- amorphous In-Ga-O with In:Ga = 1:2, O atom (bonded to 2 In and 1 Ga; 3.03 Å from the defect) at interstitial H (charge -1; as H on metal; nearest metals Ga at 1.6 Å, In at 2.5 Å, Ga at 2.7 Å, Ga at 2.8 Å and In at 3.5 Å): DFT-r2SCAN (remark: not checked against measurements; a learned potential made the glass; usually not the lowest form at this charge; includes a lasting rearrangement of the glass; without the cell's charged background, about 0.2 eV higher per unit of positive charge; with the core hole its sign may differ) O 1s binding energy shift without final-state effects, relative to the O average in the defect-free film -0.91 eV, initial-state ΔBE(O 1s) vs. the same atom without the defect -0.02 eV
- an N dangling bond (backed by two Si) near the interface of nitrided SiO2 on Si0.75Ge0.25(110) strained to Si, 0.3 Å into the amorphous SiO2 from interface 2, total charge 0, reaction: N-H + H′2 → N-H′ + HH′: r2SCAN+rVV10 (remark: one path at one site in one model; the same calculation in HSE06 missed its lab check) E_a,fwd 3.22 eV, E_TS − E_FS 3.22 eV, reaction energy (negative = exothermic) 0.00 eV
- tetragonal strontium titanate, Tc_Ti, net spin 3 μB at charge 0 and 2 μB at charge -1: DD-r2SCAN + one-dimensional multiphonon theory with HSE06 coupling (remark: depends on the cell's size; may include a distortion of the host itself; from an extrapolated curve; such values missed their lab check badly, and real capture can be far faster) electron capture cross section by direct multiphonon emission at 300 K for the defect in charge state 0 8.1e-15 cm²
- β-Si3N4(0001) with 6.0 NH2 and 6.0 NH per nm², band of the wag of NH2 bonded to Hf and Si (one mode per cell) at the reacting site after the step N-H* + Hf(NMe2)4 → N-Hf(NMe2)3* + HNMe2, 1.5 nm² cell: DFT-PBEsol (remark: not checked against measurements; the product may have lower forms) infrared intensity per cell for polarization perpendicular to the surface 23 km/mol
- isolated-molecule (gas-phase) reaction Hf(N(CH3)2)4 + HI → Hf(N(CH3)2)3I + HN(CH3)2: ωB97X-D3(BJ) Hf–I internuclear separation for the new bond in the first-listed product 2.74 Å, Mayer bond order (MBO) of the newly formed Hf–I bond in the first product 0.99, partial atomic charge (Hirshfeld) on Hf in product 1 0.60 e, length of the newly formed H–N bond in the second product 1.01 Å, H-N Mayer BO (bond formed, product 2) 0.98
- amorphous In-Zn-O with In:Zn = 5:1, Zn atom (neighbours O at 1.93, 2.02 and 2.08 Å; H at 1.73 Å; nearest metal In at 3.09 Å; 1.73 Å from the defect) at an O vacancy holding one H (charge +1; as H on metal; the missing O was bonded to 2 In and 2 Zn; nearest metals Zn at 1.9 Å, In at 2.2 Å, In at 2.3 Å, Zn at 2.7 Å and In at 3.8 Å): LAK on r2SCAN geometries (remark: such values missed their lab check; a learned potential made the glass) ⁶⁷Zn quadrupole coupling constant (C_Q) -12.9 MHz, quadrupolar asymmetry parameter η_Q 0.17
- cubic Ga3AlP4 (P-43m, cubic), F_i, an ordered alloy: DFT-r2SCAN d_min(F–P), q = +1 1.75 Å
- the reaction Al(acac)I2* → AlI2* + acac* on Al-terminated NiAl(100), acac: acetylacetonate: RPBE//rev-vdW-DF2 (remark: a lower path, on which other bonds change too, may exist; only an estimate, as no saddle converged) intrinsic activation energy of the surface step, from the adsorbed reactant 0.95 eV, saddle-point energy with respect to the gaseous reactant -0.76 eV
- (2×2) phase of fcc-site O on Ir(111) at 1/4 ML coverage, O atom (in OS; bonded to S) of reacted SOCl2 (split into ClOS (on Ir and O) and Cl (on Ir)), coverage 0.98 per nm²: PBEsol ΔSCF on r2SCAN+rVV10 geometries (remark: other products may be lower) O 1s binding energy (referenced to the Fermi level, calibrated to one measured line) 530.81 eV
- an extra N atom in amorphous TiN, mean over cells, without zero-point energy: PBEsol on rescaled r2SCAN geometries (remark: not checked against measurements; a most stable site has a host atom moved to another place, and a lower one may have been missed; exchange with the host's own atoms wasn't searched, and may be easier; for H in metallic glasses such barriers are mostly above the measured ones; a learned potential made the glass) E_a,diff 3.28 eV
- α-cristobalite SiO2(101) with 4.9 single silanols per nm², band of the O-H stretch of OH bonded to Ru (one mode per cell) at the reacting site after the step O-Ru(C5H5)(CO)2* + H2O → O-Ru(OH)(CO)2* + CpH (earlier: RuCpEt(CO)2 binds at O-H and loses Et as C2H6), 1.6 nm² cell: rev-vdW-DF2 (remark: the product may have lower forms) average length of the stretching bonds 0.971 Å
- adsorbed Mn2 cluster on the basal plane of monolayer 1T-PtSe2, unreacted with the surface: HSE06+D3(BJ)//r2SCAN+rVV10 (remark: the same calculation in r2SCAN+rVV10 missed its lab check; rests on an intact structure that is metastable against reacting with the surface; the heaped form may be barely stable, or a saddle; its magnetic state differs between methods; the flat form isn't level) E(heaped or upright) − E(flat-lying) 1.19 eV
- aqueous reaction Si(NH2)(OH)2-NHSiH3 + F⁻ + NH4⁺ (Si–N cleavage, silicon nitride cluster model), 3 further explicit waters, etchant at 1 mol/L, its parts already together, associative path: ωB97M-V/SMD//B3LYP-D4 (remark: this method missed its lab check) electronic energy of the pre-reaction complex with respect to the separated reactants -51.0 kJ/mol, electronic energy of TS1 (Si–F bond formation) relative to the isolated reactants -31.4 kJ/mol, electronic energy of the first intermediate (adduct) relative to the separated reactants -52.1 kJ/mol, TS2 electronic energy (H transfer, vs. free reactants) -26.3 kJ/mol, electronic energy change on forming the second intermediate (an adduct) from the isolated reactants -55.8 kJ/mol, E_el(TS3, Si–N breaking and H transfer) − E_el(separated reactants) -33.8 kJ/mol
- amorphous In-Ga-O with In:Ga = 1:1, In atom (bonded to 5 O; 3.78 Å from the defect) at interstitial H (charge +1; as a hydroxyl; nearest metals Ga at 2.5 Å, In at 2.6 Å, In at 2.9 Å, Ga at 3.1 Å and Ga at 3.2 Å): HSE06 on r2SCAN geometries (remark: such values missed their lab check, which had only other elements; a learned potential made the glass) ¹¹⁵In quadrupolar coupling constant C_Q -148 MHz
- exchange reaction CuI(g) + Al(C2H5)3(g) → Cu(C2H5)(g) + Al(C2H5)2I(g): ωB97M-V//ωB97X-D3(BJ) (remark: not checked against measurements) enthalpy of reaction at 298 K 25.5 kJ/mol, Gibbs free energy change for the reaction at 100 °C and 1 bar 20.6 kJ/mol, Gibbs free energy change for the reaction at 200 °C and 1 bar 18.9 kJ/mol, Gibbs free energy change for the reaction at 300 °C and 1 bar 17.2 kJ/mol, Gibbs free energy change for the reaction at 400 °C and 1 bar 15.5 kJ/mol
- gas-phase oxidative addition Ru(dmbd)(CO)2 + GeH4 → RuH(GeH3)(dmbd)(CO)2, dmbd: 2,3-dimethylbutadiene: ωB97X-D3(BJ) (remark: the bond is only partly broken in the product) internuclear distance R(Ge-H) of the ruptured bond in the reaction product 2.03 Å, Mayer's bond order for the ruptured germanium-hydrogen bond in the reaction product 0.24, Ru-Ge distance in the product (new bond) 2.48 Å, MBO(Ru–Ge) for the new bond in the product 0.73, Ru-H distance in the product (new bond) 1.63 Å, MBO(Ru–H) for the new bond in the product 0.64
- Ni grown by thermal ALD on Ni(111) from Ni(dmap)2/N2O, doses: 10 Pa for 2 s then 100 Pa for 10 s, with 5 s purges, dmap: 1-dimethylamino-2-propoxide: a mean-field microkinetic model on RPBE//rev-vdW-DF2 (worse than guessing on published processes) (remark: this model missed its lab check; the model has no sink for the precursor's carbon, so any that stays limits growth; no growth of Ni; that may be false, as this functional puts deposition too far uphill) net growth per cycle (GPC) of Ni at 100 °C 0.00 atoms/nm², net growth per cycle (GPC) of Ni at 200 °C 0.00 atoms/nm², net growth per cycle (GPC) of Ni at 300 °C 0.00 atoms/nm², net growth per cycle (GPC) of Ni at 400 °C 0.00 atoms/nm²
- CH3CH(CH3)OH* → CH3CH(CH3)O* + H* on Ru(0001) already carrying 2.9 × 10¹⁴ PF3/cm², 1.02 nm² cell: harmonic transition-state theory on optB88-vdW//rev-vdW-DF2 (remark: the same calculation in rev-vdW-DF2 missed its lab check on clean surfaces' barriers; any barrier to entering the layer is left out; may be too fast, as any rise to the separated fragments isn't counted) log10 of the reactive sticking coefficient at 300 °C, neglecting site blocking by the layer -0.1
- InGaZnO4 in the R3m structure with 11.1% Lu occupancy of the Ga positions (dopant density 1.4×10²¹ cm⁻³), crystal with Ga and Zn in separate layers, periodic array of neutral dopants, at the undoped r2SCAN lattice, no spin-orbit coupling: LAK on r2SCAN geometries (remark: not checked against measurements) number of free carriers per dopant atom in the host bands 0.00
- bare Ta(110), reaction WF5* → WF4* + F* (further dissociation; following WF6 → WF5* + F*; the grafted W is bonded to four Ta of the surface), 1.23 nm² cell: r2SCAN+rVV10 (remark: its electronic state is in doubt; the starting surface has a lower form) change in activation barrier due to zero-point energy -0.01 eV, zero-point vibrational contribution to the energy of reaction -0.02 eV
- polar o-Hf0.5Zr0.5O2 co-doped on the cation sublattice with Ca (6.25%) and Ta (12.5%), stress-free, one quasi-random Hf13Zr13Ta4Ca2O64 cell: DFT-r2SCAN (remark: not checked against measurements) Hill average of the bulk modulus, K_H 196 GPa, G_VRH 104 GPa
- cubic CoSi2 (cobalt disilicide) (Fm-3m, cubic), Cd_Co, rich limits set by the pure elements or spontaneous vacancies, ignoring other compounds: RPBE on r2SCAN geometries (remark: not checked against measurements) solution energy of Cd under Co-rich conditions, relative to bulk Cd 3.85 eV, solution energy of Cd under Si-rich conditions, relative to bulk Cd 2.62 eV
- additional N atom in a-Ta50Si20N30, in one cell, at the most stable site, with nearby atoms Si 1.72, Ta 2.03, Ta 2.15, Ta 2.16 Å away, without zero-point energy: PBEsol on rescaled r2SCAN geometries (remark: not checked against measurements; a learned potential made the glass) energy of solution per solute atom at the most favorable site with respect to gas-phase N2 -1.10 eV
- gas-phase ligand exchange NiCp(NO) + Al(CH3)3 → Ni(CH3)(NO) + Al(CH3)2Cp: PW6B95-D3(BJ)//ωB97X-D3(BJ) (remark: not checked against measurements; spin-contaminated) enthalpy of reaction at 298 K 138.0 kJ/mol
- hexagonal Os (osmium) (P63/mmc, hexagonal), diffusion of interstitial C: PBEsol on rescaled r2SCAN geometries (remark: the same calculation in r2SCAN missed its lab check on diffusivities) 3D migration energy barrier E_m without zero-point correction 1.76 eV, E_m for 3D diffusion (incl. r2SCAN ZPE) 1.75 eV
- amorphous InGaZnO_x (In/Ga/Zn molar ratio 5/1/3), O atom (bonded to 4 In at 2.11 to 2.14 Å), defect-free, quenched sample 6: DFT-r2SCAN (remark: such values missed their lab check; a learned potential made the glass) ¹⁷O quadrupole coupling C_Q (eQV_zz/h) 1.76 MHz, quadrupolar asymmetry parameter η_Q 0.62
- diamond cubic silicon, nearest-neighbor Au_Si–Te_Si pair, charge +1, spin 1, about C3v symmetry, nucleus: Si with 4 Si at 2.35 to 2.36 Å, 5.92 Å from the atom with the most spin, mean of 6 alike: DFT-HSE06 (remark: the ground state is unsure; the isotropic part lacks core polarization) eigenvalue of A(²⁹Si) closest to zero -7.86 MHz, ²⁹Si hyperfine parameter A_2 (principal values ordered by magnitude) -8.15 MHz, ²⁹Si A-tensor eigenvalue of greatest magnitude -15.0 MHz
- amorphous In-Ga-Zn oxide (In:Ga:Zn = 1:4:1), O atom (bonded to 1 In and 3 Ga; to 1 In and 2 Ga without the defect; 3.44 Å from the defect) at an O vacancy (charge 0; the missing O was bonded to 2 Ga; nearest metals Ga at 1.7 Å, Ga at 1.7 Å, Zn at 2.7 Å, Ga at 2.9 Å and Zn at 3.1 Å): DFT-r2SCAN (remark: not checked against measurements; a learned potential made the glass; with the core hole its sign may differ) O 1s binding energy shift without final-state effects, relative to the O average in the defect-free film 0.01 eV, initial-state ΔBE(O 1s) vs. the same atom without the defect -0.05 eV
- 4H-SiC (P63mc), vanadium (V, which isn't a vacancy) on Si's site next to a vacancy of Si, in its lowest form at each charge: DD-r2SCAN (remark: the spin is unsure; not checked against measurements) relaxation volume ΔV_rel of the -1 charge state, Fermi energy at the valence band edge 4.5 Å3, relaxation volume at charge -1, Fermi level at the bottom of the conduction band 4.1 Å3, ∂E^f/∂ε_biax, (001) plane, tensile ε > 0, q = -1, E_F = VBM -93 meV/%, dE_f/dε for uniaxial stress ∥ [100] (ε > 0 in tension, q = -1, E_F = E_VBM, min. over orientations) -65 meV/%, maximum strain derivative of the defect formation energy over orientations, uniaxial tension along [100], charge state -1, Fermi level at the VBM -23 meV/%
- reaction Mo(C6H6)2* → Mo(cyclo[CCHCHCHCHCH])(C6H6)* + H* on Si-terminated Mo5Si3(110): r2SCAN+rVV10//rev-vdW-DF2 (remark: this method puts whole depositions too far uphill) reaction energy for separately adsorbed reactants and products -2.07 eV
- bixbyite In2O3 (Ia-3), Na on In's site, C2-symmetric In site, charge -2, no free-carrier scattering, 1e20 defects/cm³: PBEsol (partly with r2SCAN force constants) + T-matrix and Boltzmann transport (remark: the same calculation in r2SCAN missed its lab check on dopants that give free carriers; the defect's scattering is probably a little low; the change in the bonds probably reaches beyond the atoms calculated) κ_L at 200 K 18.9 W/(m K), κ_L at 400 K 8.60 W/(m K), κ_L at 600 K 5.82 W/(m K)
- gas-phase oxidative addition Cu(hfac) + N2H4 → Cu(hfac)(NH2)2, hfac: hexafluoroacetylacetonate: PW6B95-D3(BJ)//ωB97X-D3(BJ) (remark: the same calculation in ωB97M-V missed its lab check on transition metals' reaction enthalpies) enthalpy of reaction at 298 K -18.7 kJ/mol